Task: estimate the r2SCAN + harmonic transition-state theory result for interstitial H diffusion in tungsten disilicide (WSi2) in I4/mmm, No. 139 (without tunneling correction, no direction given) (remark: not checked against measurements).
Answer: diffusion coefficient ratio D(²H)/D(¹H) at 100 °C 0.94, diffusion coefficient ratio D(²H)/D(¹H) at 400 °C 0.82 and diffusion coefficient ratio D(²H)/D(¹H) at 800 °C 0.76

Q: What does rev-vdW-DF2 give for the band of the Si-O stretch of OH bonded to Si (4 modes per cell) at the reacting site before the step O-H* + Hf(NMe2)4 → O-Hf(NMe2)3* + HNMe2 on β-Si3N4(0001) with 6.0 OH/nm² and 6.0 NH/nm² (computational cell 1.5 nm² in area)?
A: The mean internuclear distance r of the bonds taking part in the stretch is 1.646 angstrom.

Q: What does optB88-vdW//rev-vdW-DF2 give for the reaction AlH2(acac)* → AlH(acac)* + H* on Al/Ru-terminated RuAl(110) (acac: acetylacetonate) (remark: this method puts whole depositions too far uphill)?
A: The ΔrE for separately adsorbed species is 0.09 eV.

Q: What does rev-vdW-DF2 give for inward diffusion of N into Si-terminated hexagonal MoSi2(10-11) (N_ads → N_sub for the weakest-bound of 4 adatoms per cell (5.6 atoms nm⁻²), minimum-energy sites, subsurface site taken within the first 2.15 Å, coadsorbates staying on the surface) (remark: not checked against measurements; the layer reconstructs the surface, and other reconstructions may be lower; metastable, as a structure with another adatom moved lies lower; a whole plane shifted sideways, so it may depend on the slab's size; a lower route may have been missed; the saddle leads to a state with another adatom moved)?
A: The overall energy barrier without zero-point correction is 1.45 eV, the zero-point energy correction to the barrier is -0.01 eV and the attempt frequency at 300 °C is 6.8e+12 s⁻¹.

Task: estimate the PBEsol ΔSCF on r2SCAN+rVV10 geometries result for an Al atom (bonded to 3 C, and to F of the surface) of intact adsorbed AlMe3 on (2×1)-reconstructed Si(100) surface with each dimer atom capped by one F (adsorbed at an areal density of 0.85/nm²) (remark: not checked against measurements; at best metastable, as a reacted form is lower).
Answer: Al 2p3/2 chemical shift referenced to Al bonded to 3 C in trimethylaluminum (TMA) vapor -1.31 eV

Task: estimate the r2SCAN on r2SCAN+rVV10 geometries result for the reaction Ti-O + CH3OH → Ti-OCH3 + H-O of one molecule with one Ti-O bond in vitreous TiO2 (a single 1.93 Å bond, picked for its low product energy, between the attacked Ti (bound to 5 O) and the leaving O (bound to 2 Ti, bond angle 155°)) (remark: the same calculation in r2SCAN+rVV10 missed its lab check on reaction energies; a learned potential made the glass; other bonds change too; the search is unsure in glasses with a metal; the attacked bond doesn't fully break; includes a lasting rearrangement of the glass).
Answer: overall reaction energy from the free gas molecule and guest-free glass to the product (negative if downhill) 0.30 eV

Q: What does binary-encounter-Bethe (BEB) theory on G0W0 levels//ωB97X-D3(BJ) give for gaseous B(OH2) (name: aquaboron) (remark: not checked against measurements)?
A: The position of the maximum in the electron ionisation cross-section is 63 eV.

Task: estimate the rev-vdW-DF2 result for the Ni(CO)* → Ni* + CO* step on a NiAl(110) surface terminated by both Al and Ni and precovered with 4.3 Al(CH3) per nm² (slab area 0.94 × 10⁻¹⁴ cm² per cell) (remark: this method puts whole depositions too far uphill).
Answer: ΔrE for separately adsorbed species 0.62 eV

Task: estimate the LAK on r2SCAN geometries result for an In atom (bonded to 6 O; 3.98 Å from the defect) at an O vacancy holding one H (charge -1; as H on metal; the missing O was bonded to 4 In; nearest metals In at 2.1 Å, In at 2.2 Å, In at 2.3 Å, In at 2.4 Å and Ga at 2.7 Å) in amorphous In-Ga-O with In:Ga = 2:1 (remark: such values missed their lab check, which had only other elements; a learned potential made the glass; it may ionize in a larger cell; metals trap two of the electrons, and in HSE06 such forms are almost never as stable as charge +1).
Answer: ¹¹⁵In nuclear quadrupole coupling constant (C_Q) -184 MHz

Task: estimate the r2SCAN on HSE06 geometries result for the O–Fe complex (O_{N}–Fe_{Ga}) in gallium nitride (GaN) (charge 0, spin 2, about Cs symmetry, nucleus: Ga with 4 N at 1.92 to 1.96 Å, 3.09 Å from the atom with the most spin, mean of 2 alike) (remark: the isotropic part lacks core polarization; in a test radical the isotropic part was over 25% off the all-electron value).
Answer: isotropic hyperfine parameter a(⁶⁹Ga) 9.43 MHz and ⁶⁹Ga anisotropic hyperfine parameter b (A∥ = a + 2b) 0.75 MHz

Task: estimate the r2SCAN meta-GGA result for an In atom (bonded to 5 O; 3.72 Å from the defect) at interstitial H (charge -1; as H on metal; nearest metals In at 1.7 Å, Zn at 1.8 Å, In at 2.1 Å, In at 3.3 Å and In at 3.4 Å) in amorphous In-Zn oxide (In:Zn = 2:1) (remark: not checked against measurements; a learned potential made the glass; usually not the lowest form at this charge; without the cell's charged background, about 0.2 eV higher per unit of positive charge; with the core hole its sign may differ).
Answer: initial-state chemical shift of the In 1s binding energy from its mean in the defect-free film 0.17 eV and initial-state ΔBE(In 1s) vs. the same atom without the defect -0.08 eV

Q: What does ωB97X-D3(BJ) give for an intermediate in the gas-phase exchange of ligands between RhHF5 and SiH4 to give RhH2F4 and SiH3F (multiplicity 4, sole reacting bonds old Rh-F and new Si-F)?
A: The d(Si–F) for the bond formed by the reaction is 1.65 angstrom and the Si-F Mayer bond order (bond formed by the reaction) is 0.86.